added Pt atom in a-Si2N2O, EF − E_VBM = Eg/2 | DD-PBE0 on r2SCAN geometries (remark: not checked against measurements; a learned potential made the glass; the guest binds to a flaw of the glass in some cells) | ground-state charge state: 0.00 e
extra Co atom in amorphous sp²-bonded BN, EF − E_VBM = Eg/2 | HSE06 on r2SCAN geometries (remark: not checked against measurements; the glass is a bond-switching model; no lower charge was tried; the guest binds to a flaw of the glass in some cells) | ground-state charge state: -1 e
an extra Ag atom in amorphous SiO2 of ordinary density, built by bond switching, Fermi level at mid-gap | r2SCAN+rVV10 on r2SCAN geometries (remark: not checked against measurements; the glass is a bond-switching model) | ground-state charge state: 1 e
added Ru atom in a-Y2Si2O7, EF − E_VBM = Eg/2 | PBEsol on r2SCAN geometries (remark: not checked against measurements; a learned potential made the glass) | ground-state charge state: 2 e
one Ti atom inserted into a silicon-rich a-SiN:H network containing 13% hydrogen, EF − E_VBM = Eg/2 | DFT-r2SCAN (remark: not checked against measurements; the glass is a bond-switching model; no lower charge was tried) | ground-state charge state: 0.00 e
SiC in P63mc, In substituting for Si at the 90° Si-core basal Shockley partial, 4H polytype, Burgers vector 1/3⟨1-100⟩, line along ⟨11-20⟩, glide plane (0001), core structure: glide set, with the double-period reconstruction, one defect per 12.3 Å of line | HSE06 on r2SCAN geometries (remark: not checked against measurements) | most stable charge state at the dislocation core with the Fermi level at mid-gap: -1 e | thermodynamically stable defect charge state in bulk, midgap Fermi level: -1 e | core-site defect level (+1/-1) above bulk Ev: 1.06 eV | charge transition level ε(0/-1) in the bulk, relative to the VBM: 0.37 eV
Si in Fd-3m, Ni_i at the undissociated 60° dislocation core, Burgers vector 1/2⟨110⟩, line along ⟨110⟩, glide plane (111), core structure: glide set, with a 5/7 ring and its core atoms paired along the line, one defect per 15.4 Å of line | HSE06 on r2SCAN geometries (remark: not checked against measurements) | most stable charge state at the dislocation core with the Fermi level at mid-gap: 0.00 e | thermodynamically stable defect charge state in bulk, midgap Fermi level: 0.00 e
an extra Ni atom in amorphous LaAlO3, Fermi level at mid-gap | DD-PBE0 on r2SCAN geometries (remark: not checked against measurements; a learned potential made the glass) | ground-state charge state: 2 e
an extra Rh atom in amorphous SiO2 with one OH group to six Si, Fermi level at mid-gap | r2SCAN+rVV10 on r2SCAN geometries (remark: not checked against measurements; the glass is a bond-switching model) | ground-state charge state: 1 e
added Hf atom in a-HfO2, EF − E_VBM = Eg/2 | DD-PBE0 on r2SCAN geometries (remark: not checked against measurements; a learned potential made the glass) | ground-state charge state: 4 e
single Ir interstitial in bond-switching amorphous SiO2 of ordinary density, EF − E_VBM = Eg/2 | PBEsol on r2SCAN geometries (remark: not checked against measurements; the glass is a bond-switching model) | ground-state charge state: 0.00 e
Rh interstitial defect in hydrogenated a-C with 36 at.% H, EF − E_VBM = Eg/2 | r2SCAN+rVV10 on r2SCAN geometries (remark: not checked against measurements; the glass is a bond-switching model) | ground-state charge state: 0.00 e
added W atom in a-Si3N4, EF − E_VBM = Eg/2 | DFT-r2SCAN (remark: not checked against measurements; a learned potential made the glass; no lower charge was tried; the guest binds to a flaw of the glass in some cells) | ground-state charge state: 0.00 e
extra Ag atom in amorphous SiOₓ with x = 1.5, EF − E_VBM = Eg/2 | PBEsol on r2SCAN geometries (remark: not checked against measurements; the glass is a bond-switching model; charge or spin leaves the guest in some cells) | ground-state charge state: 0.00 e
added Ir atom in a-SnO2, EF − E_VBM = Eg/2 | DFT-r2SCAN (remark: not checked against measurements; a learned potential made the glass; no lower charge was tried; the cell was lower at charge 0, +1, +2 and +3, which isn't counted; charge or spin leaves the guest in some cells) | ground-state charge state: -1 e
ZnS in F-43m, O substituting for S at an undissociated screw dislocation, Burgers vector 1/2⟨110⟩, line along ⟨110⟩, core structure: shuffle set, in the middle of a six-membered ring, one defect per 15.2 Å of line | HSE06 on r2SCAN geometries (remark: not checked against measurements) | most stable charge state at the dislocation core with the Fermi level at mid-gap: 0.00 e | thermodynamically stable defect charge state in bulk, midgap Fermi level: 0.00 e | core-site defect level (+2/0) above bulk Ev: 0.56 eV | core-site defect level (0/-2) above bulk Ev: 2.96 eV